Calculated properties

Rh2Pd intermetallic in P-3m1, (0001) facet, 13.2 Å film by r²SCAN+SOC → surface energy per unit area 2.47 J m-2
Sr2Ag2In intermetallic in C2/c, (010) facet, 12.2 Å film by HSE06 (remark: doubtful: it includes the strain energy of another functional's geometry) → surface energy per unit area 0.69 J m-2
CoPtCu intermetallic in I4mm by PBEsol → elastic tensor component C12 114.5 GPa, elastic tensor component C13 183.3 GPa, elastic tensor component C33 250.0 GPa, elastic tensor component C44 131.4 GPa, largest on-site spin moment 1.806 μ_B, Voigt-Reuss-Hill Poisson ratio ν_VRH 0.308
BaSrCuAsO in Pm by PBEsol → longitudinal sound speed in the polycrystalline material 4.241 km/s, vt (polycrystal) 2.397 km/s, Debye temperature from elastic wave velocities 282.5 K